Computed values

[MS0] tetragonal TaNi₆Si (space group P4/mmm) (remark: doubtful: it includes the strain energy of another functional's geometry): heat of formation = -0.33 eV per atom
[r2SCAN meta-GGA] tetragonal Au₂AgSb (space group P4/mmm): heat of formation = 0.07 eV per atom
[DFT (PBEsol)] triclinic Tl₂GeSe₃ (space group P1̄): heat of formation = -0.32 eV per atom
[WC] cubic Na₃ScF₆ (sodium hexafluoroscandate) (space group Fm3̄m): heat of formation = -3.30 eV per atom